Calculated properties

Crystal, Symmetry, Case, Functional, Remark, Result
Ba2CrNbO6, P63/mmc, -, r²SCAN+U, -, vib. free energy (50 K) 60 meV atom⁻¹; vib. free energy (100 K) 58 meV atom⁻¹; vib. free energy (200 K) 47 meV atom⁻¹; vib. free energy (298 K) 29 meV atom⁻¹; vib. free energy (600 K) -65 meV atom⁻¹; vib. free energy (1000 K) -246 meV atom⁻¹
rock-salt silver(I) bromide, -, -, r²SCAN+SOC, "The undoped crystal's own electrons and holes change the coefficient by 10 μV/K or more up to 10¹⁸ per cm³ at 900 K, and the second set's often at heavier doping and lower temperature too. Those values hang on the gap, and on giving electrons and holes the same relaxation time. r2SCAN usually makes a gap too narrow. HSE06 gives these bands a gap of 1.92 eV", intrinsic conductivity normalised by the relaxation time τ at 900 K 0.0067 ×10¹⁸ per Ω m s
rhodium telluride (Rh3Te8), R-3, -, r²SCAN+rVV10, -, formation energy per atom -0.41 eV per atom
O17Sc4Si5Sr, P2_1/m, T/K = 600, DFT-r2SCAN, -, lattice thermal conductivity 2.5 W/m-K; lattice thermal conductivity without isotope scattering 2.5 W/m-K; lattice thermal conductivity at a grain size of 100 nm 2.2 W/m-K; thermal diffusivity of the lattice 0.81 mm²/s; CV/V 3.07 MJ/(m³ K); specific-heat-weighted anharmonic phonon linewidth in percent of frequency 3.9
Sr6MgRu2O12, C2/m, -, DFT-r2SCAN, -, average Sr vibrational frequency ωav 135 cm⁻¹; average Mg vibrational frequency ωav 357 cm⁻¹; average Ru vibrational frequency ωav 275 cm⁻¹; average O vibrational frequency ωav 387 cm⁻¹
Hf2RuPdSb2, I-42d, -, r²SCAN+SOC, "The undoped crystal's own electrons and holes change the coefficient by 10 μV/K or more up to 10¹⁸ per cm³ at 900 K, and the second set's often at heavier doping and lower temperature too. Those values hang on the gap, and on giving electrons and holes the same relaxation time. HSE06 gives these bands a gap of 1.12 eV", "Sa (undoped, 600 K) 70 uV/K; Sa (undoped, 900 K) 32 uV/K; Seebeck coefficient along c at zero doping and T = 600 K 372 uV/K; Seebeck coefficient along c at zero doping and T = 900 K 253 uV/K"
Zn3In2Te6, R3, at 300 K, r²SCAN+rVV10, -, intragranular κ_lat along the a axis (grain size 100 nm) 1.8 W/m-K; lattice thermal conductivity along the b axis within a single 100 nm grain 1.8 W/m-K; κL along c in a single 100 nm grain 1.5 W/m-K
francium tungsten fluoride (FrWF6), C2/c, -, r²SCAN+U, -, largest phonon frequency in the Brillouin zone 684 cm⁻¹